1. CsLaGeSe₄ [P2₁, monoclinic]: r2SCAN+rVV10 shifted to the HSE06 gap index of refraction at 589 nm almost perpendicular to the ab-plane 2.41, n (E ∥ b, λ = 589 nm) 2.55, 589 nm refractive index along an indicatrix axis inclined at 10° to a 2.56
2. K₂AmTe₃O₁₂ [R3̄m, rhombohedral]: r2SCAN shifted to the HSE06 gap refractive index at 589 nm (E ⊥ c) 1.81, refractive index n_c at 589 nm 1.92
3. C6H16F2N4O2 [P1]: r2SCAN+rVV10 shifted to the HSE06 gap refractive index for 589 nm light polarised at an angle of 31° to the b-axis 1.53, index of refraction at 589 nm almost perpendicular to the ab-plane 1.60, 589 nm refractive index along an indicatrix axis inclined at 27° to a 1.63
4. SnTaNbO₆ [Cm, monoclinic]: r2SCAN shifted to the HSE06 gap n (E ∥ b, λ = 589 nm) 2.18, principal index of refraction at λ = 589 nm with vibration direction 19° from c 2.18, 589 nm refractive index along an indicatrix axis inclined at 42° to a 2.40
5. Cs₂RbHgH₅ [I4/mcm, tetragonal]: r2SCAN shifted to the HSE06 gap refractive index at 589 nm (E ⊥ c) 1.84, refractive index n_c at 589 nm 1.86
6. strontium tin oxide [Imma, orthorhombic]: r2SCAN shifted to the HSE06 gap refractive index along the a axis at 589 nm 1.95, n (E ∥ b, λ = 589 nm) 1.96, refractive index n_c at 589 nm 1.97
7. C₁₅H₁₁ClN₂O₃ [P1̄, triclinic]: r2SCAN+rVV10 shifted to the HSE06 gap refractive index for 589 nm light polarised at an angle of 53° to the b-axis 1.58, 589 nm refractive index along an indicatrix axis inclined at 26° to a 1.79, refractive index for 589 nm light polarised at an angle of 39° to the b-axis 1.91
8. K₂PuW₃O₁₂ [R3̄m, rhombohedral]: r2SCAN shifted to the HSE06 gap refractive index at 589 nm (E ⊥ c) 2.15, refractive index n_c at 589 nm 2.31
9. Cs2Be2O3 [P21/c]: r2SCAN shifted to the HSE06 gap 589 nm refractive index along an indicatrix axis inclined at 11° to a 1.62, n (E ∥ b, λ = 589 nm) 1.64, principal index of refraction at λ = 589 nm with vibration direction 14° from c 1.65
10. C10H12N8O4 [C2/c]: r2SCAN+rVV10 shifted to the HSE06 gap n (E ∥ b, λ = 589 nm) 1.71, refractive index along a* (λ = 589 nm) 1.91, refractive index n_c at 589 nm 2.07
11. AgNiCl4 [P2/m]: r2SCAN+U+rVV10 shifted to the HSE06 gap 589 nm refractive index along an indicatrix axis inclined at 24° to a 1.26, principal index of refraction at λ = 589 nm with vibration direction 48° from c 1.56, n (E ∥ b, λ = 589 nm) 2.22
12. Li6CaCeO6 [P-31c]: r2SCAN shifted to the HSE06 gap refractive index at 589 nm (E ⊥ c) 1.80, refractive index n_c at 589 nm 1.84
13. lanthanum oxide bromide [P4/nmm, tetragonal]: r2SCAN shifted to the HSE06 gap refractive index at 589 nm (E ⊥ c) 2.08, refractive index n_c at 589 nm 2.03 [experimental value: LaOBr (tetragonal, P4/nmm): refractive index = 2 (Tb- or Tm-doped phosphor)]
14. Mn₂TiV₃(PO₄)₆ [P1, triclinic]: r2SCAN+U shifted to the HSE06 gap principal index of refraction at λ = 589 nm with vibration direction 42° from c 1.74, principal index of refraction at λ = 589 nm with vibration direction 49° from c 1.83, refractive index for 589 nm light polarised at an angle of 32° to the b-axis 1.87
15. AcInTe₂ [R3̄m, rhombohedral]: r2SCAN+rVV10 shifted to the HSE06 gap refractive index at 589 nm (E ⊥ c) 3.56, refractive index n_c at 589 nm 3.64
16. Sr₃NiInO₆ [C2/c, monoclinic]: r2SCAN+U shifted to the HSE06 gap principal index of refraction at λ = 589 nm with vibration direction 9° from c 2.00, n (E ∥ b, λ = 589 nm) 2.11, principal refractive index at 589 nm (axis close to the bc-plane normal) 2.26